DFT results

Calculations on the InAs0.0625P0.9375/MgSe0.9375Te0.0625 heterojunction, strained to InP (110) with HSE06 + SOC (remark: this method failed a lab check: barrier for electrons) yield a CBM of MgSe0.9375Te0.0625 relative to InAs0.0625P0.9375 of 0.781 eV.
Calculations on HfSe2(0001) (P-3m1) covered by Rh2P(111) (Fm-3m) with r2SCAN+rVV10 (remark: this method failed a lab check: work of separation) yield a work of interfacial separation of 1.16 J/m².